First-principles data

crystal & symmetry & method & bulk modulus [GPa] \\
\hline
Cs$_{2}$Ti$_{9}$Pb$_{5}$Bi$_{6}$ & R$\bar{3}$m & r²SCAN+rVV10 & 46 \\
Ga$_{11}$AlO$_{18}$ & Cm & r²SCAN+rVV10 & 187 \\